Calculated properties

transition-state theory on rev-vdW-DF2//r²SCAN+rVV10 run on dried amorphous SiO2, with strained, exposed Si and 1.4 free OH per nm², GeH4 adsorbed, 1.45 nm² cell (remark: not checked against measurements; one patch of a glass that a learned potential made; the slab has a lower form) finished: Arrhenius parameter Ea of molecular desorption at 250 °C = 0.17 eV, lg(k_des/s⁻¹), molecular desorption, T = 150 °C = 12.0, lg(k_des/s⁻¹), molecular desorption, T = 250 °C = 12.4, lg(k_des/s⁻¹), molecular desorption, T = 350 °C = 12.6, lg(k_des/s⁻¹), molecular desorption, T = 450 °C = 12.8
transition-state theory on optB88-vdW//r²SCAN+rVV10 run on W (110), bare, isopropoxodimethylaluminium adsorbed on a full inhibitor layer of bis(dimethylamino)dimethylsilane (bound by SiMe2(NMe2)2 → SiC4H12N* + C2H6N*; 1.3 per nm²), less one molecule per cell,, slab cell with a surface area of 1.48 nm² (remark: not checked against measurements; with estimated vibrations) finished: Arrhenius parameter Ea of molecular desorption at 250 °C = 2.40 eV, lg(k_des/s⁻¹), molecular desorption, T = 150 °C = -8.7, lg(k_des/s⁻¹), molecular desorption, T = 250 °C = -3.2, lg(k_des/s⁻¹), molecular desorption, T = 350 °C = 0.5
transition-state theory on optB88-vdW//r²SCAN+rVV10 run on Ru (0001), bare, tetrakis(dimethylamido)hafnium adsorbed on a full inhibitor layer of butylamine (bound by BuNH2 → C4H10N* + ½ H2; 2.5 per nm²), slab cell with a surface area of 1.57 nm² (remark: not checked against measurements; with estimated vibrations) finished: Arrhenius parameter Ea of molecular desorption at 250 °C = 1.11 eV, lg(k_des/s⁻¹), molecular desorption, T = 150 °C = 5.8, lg(k_des/s⁻¹), molecular desorption, T = 250 °C = 8.4, lg(k_des/s⁻¹), molecular desorption, T = 350 °C = 10.1
transition-state theory on rev-vdW-DF2//r²SCAN+rVV10 run on amorphous HfO2 with 6.7 OH per nm², bis(cyclopentadienyl)dimethylhafnium adsorbed on a full inhibitor layer of (dimethylamino)trimethylsilane (bound by SiMe3(NMe2) + H* → SiC3H9* + C2H7N; 2.5 per nm²), 1.19 nm² cell (remark: not checked against measurements; one patch of a glass that a learned potential made; with estimated vibrations) finished: Arrhenius parameter Ea of molecular desorption at 250 °C = 0.54 eV, lg(k_des/s⁻¹), molecular desorption, T = 150 °C = 11.3, lg(k_des/s⁻¹), molecular desorption, T = 250 °C = 12.6
transition-state theory on r²SCAN+rVV10 run on non-crystalline Al2O3 with 7.2 surface OH groups per square nanometer, acetylacetone (enol) adsorbed, slab cell with a surface area of 1.11 nm² (remark: not checked against measurements; one patch of a glass that a learned potential made; the slab has a lower form) finished: Arrhenius parameter Ea of molecular desorption at 250 °C = 1.32 eV, base-10 logarithm of the Arrhenius A factor for non-dissociative desorption in s⁻¹ at 250 °C = 18.9, lg(k_des/s⁻¹), molecular desorption, T = 150 °C = 3.1, lg(k_des/s⁻¹), molecular desorption, T = 250 °C = 6.1, lg(k_des/s⁻¹), molecular desorption, T = 350 °C = 8.2, lg(k_des/s⁻¹), molecular desorption, T = 450 °C = 9.6
transition-state theory on optB88-vdW//r²SCAN+rVV10 run on bare Mo(110), MoCl5 adsorbed on a full inhibitor layer of diethyl disulfide (bound by Et2S2 → 2 C2H5S*; 2.6 per nm²), 1.54 nm² cell (remark: not checked against measurements; the adsorbed precursor is ionized, so this holds only at about one per cell; with estimated vibrations) finished: Arrhenius parameter Ea of molecular desorption at 400 °C = 2.11 eV, lg(k_des/s⁻¹), molecular desorption, T = 250 °C = -3.5, lg(k_des/s⁻¹), molecular desorption, T = 400 °C = 1.0, lg(k_des/s⁻¹), molecular desorption, T = 550 °C = 3.9
transition-state theory on HSE06-D3(BJ)//r²SCAN+rVV10 run on NH2/NH-terminated amorphous Si3N4 (4.3 NH2/nm², 4.3 NH/nm²), methoxo(methyl)bis(methylcyclopentadienyl)hafnium adsorbed on a full inhibitor layer of butanal (bound by butanal → C4H8O*; 0.9 per nm²), slab cell with a surface area of 1.16 nm² (remark: not checked against measurements; one patch of a glass that a learned potential made; the slab has a lower form; with estimated vibrations) finished: Arrhenius parameter Ea of molecular desorption at 250 °C = 1.10 eV, lg(k_des/s⁻¹), molecular desorption, T = 150 °C = 5.7, lg(k_des/s⁻¹), molecular desorption, T = 250 °C = 8.2, lg(k_des/s⁻¹), molecular desorption, T = 350 °C = 9.9